DFT results

According to DFT-r2SCAN, monoclinic Ba4 Mg3 Si4 Sr1 (Pm, No. 6) has a bulk modulus of 30 GPa.
According to DFT-r2SCAN, tetragonal Ag1 Al2 In3 Se8 (P$\bar{4}$, No. 81) has a bulk modulus of 33 GPa.
At the MACE-MPA-0 (machine-learned potential) level, monoclinic Fe1 Mn1 Ni7 Pt2 (Cm, No. 8) shows a bulk modulus of 198 GPa.
According to Stillinger-Weber (force field), monoclinic ordered Hg$_{0.75}$Cd$_{0.25}$Se$_{0.375}$S$_{0.125}$Te$_{0.5}$ (Pm, No. 6) has a bulk modulus of 47 GPa.
At the MACE-MPA-0 (machine-learned potential) level, orthorhombic Al4 Co1 Ti1 (Amm2, No. 38) shows a bulk modulus of 120 GPa.
According to MACE-MPA-0 (machine-learned potential), Mg3PdAl3SnGe (P-6) has a bulk modulus of 69 GPa.
According to PET-OMAD-S (machine-learned potential), cubic Nb3 Se1 (Pm$\bar{3}$n, No. 223) has a bulk modulus of 160 GPa.
At the SevenNet-0 (machine-learned potential) level, monoclinic Cu1 Ge2 Hf2 (C2/m, No. 12) shows a bulk modulus of 130 GPa.
At the PET-OMat-S (machine-learned potential) level, monoclinic Ag1 Au3 Sn1 (Cm, No. 8) shows a bulk modulus of 95 GPa.
According to MACE-MPA-0+D3(BJ) (machine-learned potential), monoclinic ordered Mg$_2$Al$_{0.5}$Ga$_{1.5}$S$_5$ (Cm, No. 8) has a bulk modulus of 50 GPa.
At the DFT-PBEsol level, CoNi3 (R-3m) shows a bulk modulus of 234 GPa.
According to DFT-PBEsol, triclinic Ag1 O6 V2 (P$\bar{1}$, No. 2) has a bulk modulus of 37 GPa.
According to DFT-PBEsol, tetragonal Ag1 Pd1 Sn4 (P4/mmm, No. 123) has a bulk modulus of 78 GPa.
At the PET-OMat-S (machine-learned potential) level, Co3CuAu4In4 (P2/m) shows a bulk modulus of 92 GPa.
According to DFT-PBEsol, monoclinic Ge2 Lu2 O7 (C2/m, No. 12) has a bulk modulus of 137 GPa.
According to SG4, trigonal Lu1 N2 Y1 (P$\bar{3}$m1, No. 164) has a bulk modulus of 176 GPa.
At the MACE-MPA-0 (machine-learned potential) level, BaAgSbSe3 (P21/m) shows a bulk modulus of 31 GPa.
At the DFT-PBEsol level, monoclinic C3 Ge2 Si3 (C2, No. 5) shows a bulk modulus of 158 GPa.
At the DFT-PBEsol level, tetragonal O1 P1 Rh1 Y1 (P4/nmm, No. 129) shows a bulk modulus of 120 GPa.
According to DFT-PBEsol, Au3Ag2In (Pmmn) has a bulk modulus of 135 GPa.
According to DFT-r2SCAN, tetragonal ordered Zr$_{1.5}$Ti$_{0.5}$NbSb (I4mm, No. 107) has a bulk modulus of 126 GPa.
According to rev-vdW-DF2, monoclinic Mn1 Pt1 S2 Se2 (P2/m, No. 10) (remark: not the ground state) has a bulk modulus of 50 GPa.
According to DFT-PBEsol, La2Pd3Zn6 (P-62m) has a bulk modulus of 85 GPa.
According to PET-MAD-S 1.6 (machine-learned potential), orthorhombic Bi2 Ru1 (Pnnm, No. 58) has a bulk modulus of 102 GPa.